Computed values

In6NP4As [P3m1] (at 2 GPa) was studied in DFT (r2SCAN), where its lowest zone-center optical phonon frequency (negative if imaginary) equals 31.28 cm⁻¹. YNiGa<sub>2</sub> [R-3m] (cell parameters taken from YNiSi<sub>2</sub>) was studied in r²SCAN+rVV10, where its ρλ perpendicular to the c-axis equals 10.18 10⁻¹⁶ Ω m² and its bulk resistivity × MFP, c direction equals 29.43 10⁻¹⁶ Ω m². Within DFT (r2SCAN), MoPt<sub>2</sub>Au<sub>2</sub> [P-3m1] (under uniaxial strain of +2% in the [1-100] direction) is found to have a cell volume per atom of 16.3 Å³ per atom. Within DFT (PBEsol), TaRhRu<sub>2</sub> [I-4m2] is found to have a crystallographic density D<sub>x</sub> of 14.09 g/cm^3, a nearest-neighbor distance averaged over all atoms of 2.724 Å, an a-axis lattice constant of 3.860 Å, a unit-cell edge length c of 7.689 Å and a mean bond length between the Ru site and its 12 nearest neighbours of 2.726 Å. Within hybrid DFT (HSE06), CuGaC<sub>4</sub>PN<sub>3</sub> [R3m] is found to have a calculated bandgap energy of 4.42 eV. Sr2LaHfO6 [C2/m] was studied in MACE-MPA-0 (machine-learned potential), where its cell volume per atom equals 16.1 Å³ per atom. ZnPd<sub>3</sub>Cu<sub>4</sub> [Im-3m] was studied in DFT (PBEsol), where its cell volume per atom equals 12.8 Å³ per atom. Within r²SCAN+rVV10, Ru<sub>2</sub>AlSi<sub>2</sub> [P-3m1] (cell parameters taken from Co<sub>2</sub>AlSi<sub>2</sub>) is found to have a density of states N(E) averaged over approximately E<sub>F</sub> ± 0.2 eV of 0.435 states/eV per atom. Y<sub>3</sub>Ir<sub>2</sub>Pd [P4/mmm] was studied in DFT (PBEsol), where its directionally averaged bare plasma frequency equals 5.076 eV, its basal-plane Drude plasma energy ħω_p equals 4.658 eV, its c-axis Drude plasma frequency equals 5.823 eV, its ρ<sub>0λ</sub> averaged over transport directions equals 12.15 10⁻¹⁶ Ω m², its ρλ perpendicular to the c-axis equals 12.61 10⁻¹⁶ Ω m² and its bulk resistivity × MFP, c direction equals 11.34 10⁻¹⁶ Ω m². Within LDA (VWN), Mg<sub>6</sub>IrRh<sub>2</sub>Cu<sub>3</sub> [C2/m] is found to have a density of states N(E) averaged over approximately E<sub>F</sub> ± 0.4 eV of 0.339 states/eV per atom. In<sub>3</sub>AlSbAs<sub>3</sub> [Pmm2] (2 GPa) was studied in hybrid DFT (HSE06) (remark: without LO-TO splitting), where its highest optical phonon frequency at Γ equals 350 cm⁻¹. Within DFT (PBEsol), Na<sub>2</sub>LiAg<sub>3</sub>C<sub>6</sub> [R32] is found to have a cell volume per atom of 19.6 Å³ per atom. Within AM05, Sr2CaSnTe4 [P2/m] (remark: doubtful) is found to have an electron effective mass m* of 0.38 mₑ. Within DFT (r2SCAN), ZrTi<sub>3</sub>N<sub>2</sub> [Imma] is found to have a density of states N(E) averaged over approximately E<sub>F</sub> ± 0.4 eV of 0.486 states/eV per atom. Within DFT (LDA), indium nitride [F-43m] (+2.4% (001) biaxial strain, out-of-plane dimension fixed) is found to have a calculated bandgap energy of 0.00 eV. As measured, unstrained InN (zincblende, F-43m) has a band gap of 0.61 eV (direct). In<sub>5</sub>GaAl<sub>2</sub>O<sub>12</sub> [P1] was studied in MACE-MPA-0 (machine-learned potential), where its Hill shear modulus equals 68.71 GPa, its E<sub>VRH</sub> equals 180.1 GPa, its highest Γ-point phonon frequency of the simulation cell equals 653.8 cm⁻¹, its In<sub>3</sub>AlO<sub>6</sub>–Ga<sub>3</sub>AlO<sub>6</sub> mixing energy (R-3 endmembers as reference) equals 13.48 meV/atom, its Poisson's ratio (Voigt–Reuss–Hill average) equals 0.310 and its longitudinal wave speed c<sub>L</sub> in a polycrystal equals 6.339 km/s.